crystal; symmetry; functional; formation energy [eV/atom]
Hg2PBr; P3m1, #156; PET-OMAD-S (machine-learned potential); -0.02